| Formula | Symmetry | Functional | Remark | E_mix (ref. LaTl and LaZn, both Pm-3m) [meV per atom] |
|---|---|---|---|---|
| Zn₂TlLa₃ | #164 | PBEsol | doubtful: the cell and its end members may not have kept one structure | 20.84 |